First-principles data

PET-OMat-S (machine-learned potential) predicts that Ti4NiZn (space group P4/mmm, No. 123) has a lowest ω_opt(Γ) (< 0 if imaginary) of 118.7 1/cm.

MACE-MPA-0 (machine-learned potential) predicts that PbSi2Ge2O9 (space group Ama2, No. 40) has an atomic volume of 13.3 Å³/atom.